First-principles data

When CaYIr2Ga (#44) is calculated with r2SCAN meta-GGA, the density of states within about 0.2 eV of the Fermi energy is 0.519 states/eV per atom. When a (0001) slab of Sn2Se3 (tin sesquiselenide) (#167) (9.7 Å thick layer) is calculated with HSE06 hybrid DFT, the density of states within about 0.2 eV of the Fermi energy is 0.542 states/eV per atom. When a CoCu3(11-20) slab (#187) (5.0 Å thick layer) is calculated with r2SCAN meta-GGA, the density of states within about 0.2 eV of the Fermi energy is 0.425 states/eV per atom, the spin polarisation in the vicinity of the Fermi level is -2.14 % and the max. atomic spin moment ms is 2.062 μ_B. When a (10-10) slab of FeCo4Pt (approximately 10 Å thick, with Mn on the outermost Co sites) is calculated with r2SCAN meta-GGA, the density of states within about 0.2 eV of the Fermi energy is 0.602 states/eV per atom, the spin polarisation in the vicinity of the Fermi level is -55.25 % and the max. atomic spin moment ms is 3.955 μ_B. We ran r²SCAN+D3(BJ)-ATM on a Ti3CuAl2(001) slab (#10) (13.7 Å thick layer) and found that its density of states within about 0.2 eV of the Fermi energy is 1.088 states/eV per atom. When the (11-20) surface of SrNiAl2 (R-3m) (8.3 Å film) is calculated with r2SCAN meta-GGA, the density of states within about 0.2 eV of the Fermi energy is 0.648 states/eV per atom. We ran SOGGA on an Y4N3(100) slab (#139) (7.3 Å thick layer) and found that its density of states within about 0.2 eV of the Fermi energy is 0.436 states/eV per atom. When a Co3Cu(11-20) slab (#166) (7.4 Å thick layer) is calculated with GGA-PBEsol, the density of states within about 0.2 eV of the Fermi energy is 1.026 states/eV per atom, the spin polarisation in the vicinity of the Fermi level is -67.70 % and the max. atomic spin moment ms is 1.855 μ_B. We ran DFT-LDA on an Y3Ru2Au(110) slab (#123) (12.0 Å thick layer) (remark: doubtful) and found that its density of states within about 0.2 eV of the Fermi energy is 0.695 states/eV per atom. When a BaPdInSn2(100) slab (#107) (4.8 Å thick layer) is calculated with GGA-PBEsol (remark: doubtful), the density of states within about 0.2 eV of the Fermi energy is 0.533 states/eV per atom. When a PoSe3(001) slab (#229) (17.6 Å thick layer) is calculated with HSE12s, the density of states within about 0.2 eV of the Fermi energy is 0.481 states/eV per atom. When an Ag4Zn5Al(110) slab (#123) (3.9 Å thick layer) is calculated with HISS (remark: doubtful), the density of states within about 0.2 eV of the Fermi energy is 0.255 states/eV per atom. We ran GGA-PBEsol on Sc3PdAg2 (P4/mmm) and found that its density of states within about 0.2 eV of the Fermi energy is 0.827 states/eV per atom, its Voigt–Reuss–Hill shear modulus is 32.72 GPa, its VRH-averaged elastic modulus E is 88.64 GPa, its elastic modulus C11 is 129.4 GPa, its elastic modulus C12 is 90.35 GPa and its elastic modulus C13 is 87.28 GPa. We ran HSE06 hybrid DFT on a (100) film of FePt2Ni8 (about 12 Å thick (on the ordered crystal's own axes), with Pd for the outermost Pt) and found that its density of states within about 0.2 eV of the Fermi energy is 0.246 states/eV per atom, its spin polarisation in the vicinity of the Fermi level is -9.86 % and its max. atomic spin moment ms is 3.435 μ_B. When an Y4ZnGa3(100) slab (#44) (6.0 Å thick layer) is calculated with GGA-PBEsol, the density of states within about 0.2 eV of the Fermi energy is 1.195 states/eV per atom. We ran HSE06 hybrid DFT on Y2Mo2Ge2C (#12) and found that its density of states within about 0.2 eV of the Fermi energy is 0.182 states/eV per atom. We ran DFT-LDA on a MnFeGe(010) slab (#59) (7.5 Å thick layer) and found that its density of states within about 0.2 eV of the Fermi energy is 1.066 states/eV per atom, its spin polarisation in the vicinity of the Fermi level is -40.79 % and its max. atomic spin moment ms is 3.410 μ_B. We ran DFT-LDA on a CaMgPt2Al2(10-10) slab (#164) (11.4 Å thick layer) (remark: doubtful) and found that its density of states within about 0.2 eV of the Fermi energy is 0.497 states/eV per atom. We ran rMS-RPBEl on a (101) slab of Ca2LaAu2 (ca. 8 Å thick, in the ordered crystal's own setting, outermost Ca sites occupied by Sr) and found that its density of states within about 0.2 eV of the Fermi energy is 0.840 states/eV per atom. We ran vdW-DF2 on TaNi4Ga (C2/m) and found that its density of states within about 0.2 eV of the Fermi energy is 0.558 states/eV per atom. When a (100) slab of MgHf2Ni2 (thickness: approx. 7 Å, indexing: ordered cell) is calculated with r2SCAN meta-GGA, the density of states within about 0.2 eV of the Fermi energy is 0.749 states/eV per atom. When a Ce2Pd2Pb(100) slab (#127) (11.7 Å thick layer) is calculated with HSEsol, the density of states within about 0.2 eV of the Fermi energy is 0.914 states/eV per atom. We ran HISS on an Ag7Cu2(10-11) slab (#148) (8.3 Å thick layer) and found that its density of states within about 0.2 eV of the Fermi energy is 0.228 states/eV per atom. We ran r2SCAN meta-GGA on the (110) surface of Ni4Si (I4/m) (11.5 Å film) (remark: doubtful: the average over energy may be far from the value at the Fermi level itself, and can even change the other way) and found that its density of states within about 0.2 eV of the Fermi energy is 1.306 states/eV per atom.